Simulation summary

r²SCAN run on NiAg₂CuIr₃ [Cm, monoclinic] finished: computed E_gap = 0.0 eV
HSE06+D3 run on CdAt₂ [R3̄m, rhombohedral], two-dimensional (2D) nanosheet, number of layers: 1 (remark: doubtful) finished: electron band mass = 0.21 mₑ